Calculated properties

trigonal ordered AlSb₀.₅P₀.₅ (No. 156) was studied in DFT (PBEsol), where its c33 equals 136.8 GPa, its c44 equals 26.96 GPa, its ν (Hill average) equals 0.279, its HV (empirical estimate) equals 5.134 GPa, its longitudinal wave speed cL in a polycrystal equals 5.635 km/s and its S-wave velocity of the polycrystalline material equals 3.122 km/s. hexagonal CaZn₅ (No. 191) was studied in DFT (PBEsol), where its c33 equals 176.5 GPa, its c44 equals 50.45 GPa, its ν (Hill average) equals 0.236, its longitudinal wave speed cL in a polycrystal equals 4.730 km/s, its S-wave velocity of the polycrystalline material equals 2.782 km/s and its Debye temperature from elastic constants equals 358.6 K. Within DFT (r2SCAN), tetragonal Ti₂VCN₂ (No. 139) is found to have a c33 of 542.6 GPa, a c44 of 180.3 GPa, a Drude ħω_p (rms average over x, y and z) of 5.754 eV, an ωp (basal plane) of 6.802 eV, a bare c-axis plasma frequency ωp,c of 2.608 eV and a bulk resistivity × MFP, directional mean of 8.439 10⁻¹⁶ Ω m². tetragonal NaZnP (No. 129) was studied in DFT (PBEsol), where its c33 equals 80.31 GPa, its c44 equals 26.56 GPa, its ν (Hill average) equals 0.255, its longitudinal wave speed cL in a polycrystal equals 4.942 km/s, its S-wave velocity of the polycrystalline material equals 2.835 km/s and its Debye temperature from elastic constants equals 355.6 K. Within DFT (PBEsol), tetragonal TiSiO₄ (No. 119) is found to have a c33 of 310.1 GPa, a c44 of 85.95 GPa, a ν (Hill average) of 0.312, a longitudinal wave speed cL in a polycrystal of 9.446 km/s, a S-wave velocity of the polycrystalline material of 4.941 km/s and a Debye temperature from elastic constants of 762.3 K. Within DFT (PBEsol), hexagonal YZn₅ (No. 191) is found to have a c33 of 185.9 GPa, a c44 of 67.79 GPa, a ν (Hill average) of 0.241, a longitudinal wave speed cL in a polycrystal of 4.921 km/s, a S-wave velocity of the polycrystalline material of 2.874 km/s and a Debye temperature from elastic constants of 374.7 K. Within DFT (PBEsol), rhombohedral GaBAs₂ (No. 160) (-0.75% biaxial strain parallel to (0001)) is found to have a c33 of 234.1 GPa, a c44 of 58.43 GPa, a strain energy of 1.629 meV/atom, a half-trace of the in-plane stress tensor (compression negative) of -1.593 GPa, a ν (Hill average) of 0.223 and a longitudinal wave speed cL in a polycrystal of 5.871 km/s. Within DFT (PBEsol), Ge5Si (I-4m2) is found to have a c33 of 121.9 GPa, a c44 of 63.65 GPa, a ν (Hill average) of 0.210, a HV (empirical estimate) of 7.842 GPa, a longitudinal wave speed cL in a polycrystal of 5.394 km/s and a S-wave velocity of the polycrystalline material of 3.268 km/s.